First-principles data

Compound; Symmetry; System; Theory; Remark; Result
ordered Ga₀.₅Al₀.₅P₀.₇₅As₀.₂₅; Pm; -; PBE+D3(BJ); -; hole mass (harmonic mean over directions) 0.232 m_e
cubic barium zirconate; Pm-3m; -; DFT (PBEsol); doubtful; hole mass (harmonic mean over directions) 1.169 m_e
LaCo3B4O12; R32; -; DFT (LDA); doubtful; hole mass (harmonic mean over directions) 2.126 m_e
Al₃YO₆; R3; -; DFT (PBEsol); doubtful; hole mass (harmonic mean over directions) 1.034 m_e
Cd2SSe; P3m1; -; DFT (LDA); -; hole mass (harmonic mean over directions) 0.177 m_e
PbFCl-type SrFCl; -; -1.2% biaxial strain in the (001) plane; DFT (PBEsol); -; "hole mass (harmonic mean over directions) 1.417 m_e; energy relative to the unstrained cell 1.592 meV/atom; mean in-plane stress, positive in tension -0.969 GPa"
CdSnO₃ (cadmium metastannate); C2/m; -1.6% biaxial strain in the (100) plane; DFT (LDA); doubtful; hole mass (harmonic mean over directions) 0.965 m_e
Al₅In₂Sb₇; I-4m2; -; DFT (PBEsol); -; hole mass (harmonic mean over directions) 0.128 m_e
ordered Sn₀.₇₅Si₀.₂₅O₂; Pmmm; on the lattice of Sn3GeO8; BLYP; -; hole mass (harmonic mean over directions) 1.892 m_e
Rb₂MoO₄ (rubidium molybdate); C2/m; +2.25% uniaxial strain along [100]; DFT (PBEsol); -; "hole mass (harmonic mean over directions) 3.711 m_e; energy relative to the unstrained cell 0.953 meV/atom; uniaxial stress, positive in tension 0.786 GPa"
ordered PbHf₀.₅Ti₀.₅O₃; Amm2; -; DFT (r2SCAN); -; hole mass (harmonic mean over directions) 0.542 m_e
ordered Sn₀.₅Ge₀.₅Se₀.₅Te₀.₅; Pmc2₁; +2% biaxial strain in the (100) plane, other dimensions held; rev-vdW-DF2; doubtful: the gap is so narrow that the bands may be inverted; hole mass (harmonic mean over directions) 0.224 m_e